transition state of the gas-phase protolysis SiH2(N(CH3)2)(OCH3) + CH3OH → SiH(N(CH3)2)(OCH3)2 + H2, on the singlet potential energy surface / ωB97X-D3(BJ) / forming-bond distance r(H–H) 1.12 Å / Mayer bond-order index for the developing H-H bond 0.39
first-order saddle point on the gas-phase protolysis pathway from SiHI2OH + H2O to SiI2(OH)2 + H2, on the singlet potential energy surface / ωB97X-D3(BJ) / forming-bond distance r(H–H) 1.13 Å / Mayer bond-order index for the developing H-H bond 0.35